Calculated properties

| crystal | case | theory | remark | lg of the uptake rate on Mo(110) relative to that on hydroxylated Si3N4, at 400 °C |
|---|---|---|---|---|
| bare Mo(110) versus β-Si3N4(0001) with 6.0 OH and 6.0 NH per nm² | initial uptake of MoCl5 after the inhibitor butanal (100 Pa; a layer with a one-molecule gap in each cell wherever it stays), precursor at 10 Pa | transition-state theory on r²SCAN+rVV10 (no better than guessing on published processes) | this method missed its lab check on sticking probabilities; first steps on ideal surfaces, not a film's selectivity; the slab has a lower form; this approach missed its lab check on selectivity; uptake on Mo(110) is rough; uptake on hydroxylated Si3N4 may be too high | 4.7 |